Computed values

Q: What does DFT-PBEsol give for a neutral Nb-site vacancy (VNb) (next to 4 C and 2 N) in Nb₂CN in Pmm2, no. 25 (32-atom cell, μi = μi(pure element))?
A: The E_f is 4.80 eV.

Q: What does DFT (r2SCAN) give for Ba substituting for K in KO3Cl phase II in R3m (1 in 7)?
A: The largest local spin magnetic moment μ_spin is 0.084 μB.